| Compound | Symmetry | Theory | Result |
|---|---|---|---|
| orthorhombic KH3TeO4 | Pna21 | r2SCAN+rVV10 | V/N 13.3 A^3/atom |
| monoclinic BaThTe4 | P21 | r2SCAN+rVV10 | computed E_gap 0.38 eV |
| Tl2Ge2Se3 | R-3m | r²SCAN | heat of formation -0.26 eV atom⁻¹ |
| tetragonal ZnCN2 | I-4m2 | r2SCAN, on the structure from HSE06 | high-frequency dielectric constant calculated with r2SCAN 3.43 |
| tetragonal Ca2BrF2 | P4/nmm | HSE06+D3 | mass density 3.30 g/cm^3 |
| tetragonal Sc2TiIr5B2 | P4/mbm | r²SCAN | mass density 13.67 g/cm^3; decomposition energy (negative if stable) -30 meV/atom; E_coh 7.05 eV atom⁻¹; Fermi-level density of states 0.24 per eV per atom |
| skutterudite Sn3Ir2Se3 | R-3 | HSE | computed Eg (direct) 1.09 eV |
| In2ZrBr6 | Fm-3m | HSE | computed Eg (direct) 3.63 eV |